Simulation summary

Q: What does optB88-vdW give for PdSSe in No. 156?
A: The DOS near EF (about ±0.4 eV) is 0.370 states/eV per atom.

Q: What does r2SCAN+rVV10 give for Ta at the Sc position (12-fold site) in As2MoSc6 in No. 189 (sublattice concentration 1/18)?
A: The DOS near EF (about ±0.4 eV) is 0.669 states/eV per atom.

Q: What does r2SCAN+rVV10 give for W at the Al position (next to 8 Al and 4 Ti) in Al2Ti in No. 141 (sublattice concentration 1/16)?
A: The DOS near EF (about ±0.4 eV) is 0.455 states/eV per atom.

Task: estimate the OFR2 result for neutral Fe on the Pt site (next to 8 Fe and 4 Pt) in Fe5Pt3 in No. 65 (32-atom supercell, Pt-rich conditions) (remark: doubtful: it includes the strain energy of another functional's geometry).
Answer: formation enthalpy 1.05 eV

Task: estimate the PBEsol result for the (001) surface of FeIr2 in C2/m (12.1 Å film) (remark: not the ground state).
Answer: γ_surf 3.16 J m-2

Q: What does r2SCAN give for Al3Ba2GaSe8 in No. 6?
A: The speed of sound (shear waves, polycrystal) is 2.036 km/s and the Debye temperature ΘD from the average sound velocity is 218.5 K.

Q: What does PBEsol give for the (001) surface plane of CeGaO3 in No. 62 (5.4 Å thick)?
A: The average nearest-neighbour interatomic distance is 2.011 Å, the distance between the top and bottom atomic planes of the slab is 4.503 Å and the shortest interatomic distance d_min is 1.906 Å.

Task: estimate the HSE06 result for the (010) surface plane of Al4AuPdY2 in No. 38 (6.5 Å thick).
Answer: work function 4.07 eV

Task: estimate the mBEEF result for N2WZn in No. 194.
Answer: calculated E_gap 0.39 eV

Task: estimate the HSE06 result for the (101) surface plane of Si2Ta2Zr in No. 127 (9.3 Å thick).
Answer: calculated E_gap 0.00 eV

Task: estimate the HSE06 result for a neutral Ru vacancy in SrRuSi3 in I4mm (25-atom cell, from the pure elements) (remark: doubtful: it includes the strain energy of another functional's geometry).
Answer: formation enthalpy 1.98 eV

Q: What does r2SCAN give for Hf at the Sc position in CMgScY2 in No. 123 (sublattice concentration 1/6)?
A: The DOS near EF (about ±0.4 eV) is 0.774 states/eV per atom.

Q: What does PBEsol give for Mo at the Sc position (5-fold site) in Sc5Te3 in No. 193 (sublattice concentration 1/20)?
A: The DOS near EF (about ±0.4 eV) is 0.863 states/eV per atom.

Task: estimate the LDA result for Ni substituting for Cu (next to 4 Cu, 2 Ge and 6 Zn) in Cu6Zn5Ge in P2/m (1 in 12).
Answer: DOS near EF (about ±0.4 eV) 0.250 states/eV per atom

Task: estimate the HSE06 result for HfIr6Ta in No. 225.
Answer: calculated E_gap 0.00 eV

Q: What does r2SCAN+D3(BJ)-ATM give for neutral Sc on the Hf site (8-fold site) in Hf2NbO8Sc in No. 82 (24-atom cell, μi = μi(pure element))?
A: The formation enthalpy is 2.95 eV.